Computed values

bulk CuCl2 [C2/m], etch reaction CuCl2(s) + 2 CH3COOH(g) → Cu(CH3COO)2(g) + 2 HCl(g)
functional: r²SCAN+rVV10
ΔE_rxn per atom removed (overall reaction): 2.04 eV